First-principles data

Calculations on the reaction O-H* + GaMe3 → O-GaMe2* + CH4 (first ligand exchange) on hydroxylated monoclinic ZrO2(-111), with 2.3 terminal OH, 2.3 bridging OH and 2.3 H2O per nm² (1.33 nm² cell) with r2SCAN+rVV10 yield a transition-state interatomic distance of the H–C bond made in the reaction of 1.36 Å, a transition-state interatomic distance of the Ga–O bond made in the reaction of 3.05 Å, a transition-state interatomic distance of the O–H bond broken in the reaction of 1.29 Å, a transition-state interatomic distance of the Ga–C bond broken in the reaction of 2.17 Å and a νi(TS), lower bound of 1031 cm^-1.

Calculations on the reaction O-H* + MgCp2 → O-Mg(C5H5)* + CpH (first ligand exchange) on 2×1-reconstructed silicon (100) surface with each dimer capped by one OH and one H, every OH at the same end along the row (1.18 nm² cell) with r2SCAN+rVV10 yield a TS bond length of the new H-C bond of 1.36 Å, a TS bond length of the new Mg-O bond of 2.03 Å, a saddle-point distance R(O···H) of the bond broken in the reaction of 1.28 Å, a Mg-C distance at the transition state (a bond that the reaction breaks, shortest of 5) of 2.59 Å, a Mg-C distance at the transition state (a bond that the reaction breaks, longest of 5) of 3.52 Å and a lower bound on the magnitude of the unstable-mode frequency at the transition state of 1054 cm^-1.

With r2SCAN+rVV10, we obtain for the reaction O-H* + AlMe3 → O-AlMe2* + CH4 (AlMe3 = trimethylaluminium) on methylated amorphous SiO2 (a model of SiOCH), with 2.8 Si-CH3 and 1.4 OH per nm² (1.45 nm² cell) (remark: one patch of a glass that a learned potential made; the slab may have a lower form) a dTS(H–C) of the bond formed in the reaction of 1.57 Å, a dTS(Al–O) of the bond formed in the reaction of 1.92 Å, an O–H separation at the saddle point for the bond that breaks of 1.12 Å, an Al–C separation at the saddle point for the bond that breaks of 2.10 Å, a lower bound on the imaginary frequency along the reaction coordinate at the transition state of 841 cm^-1 and a zero-point correction to the TS energy referenced to the separated reactants of -0.02 eV.

Calculations on the reaction N-H* + MgCp2 → N-Mg(C5H5)* + CpH (first ligand exchange) on AlN(10-10) fully covered by NH2 on the top Al sites and H on the top N sites, one per site (0.93 nm² cell) with r2SCAN+rVV10 yield a transition-state interatomic distance of the H–C bond made in the reaction of 1.23 Å, a transition-state interatomic distance of the Mg–N bond made in the reaction of 2.09 Å, a transition-state interatomic distance of the N–H bond broken in the reaction of 1.66 Å, a length of the shortest of 5 scissile Mg–C bonds in the TS geometry of 2.52 Å, a TS bond length r(Mg–C), longest of 5 bonds broken in the reaction of 3.32 Å and a νi(TS), lower bound of 374 cm^-1.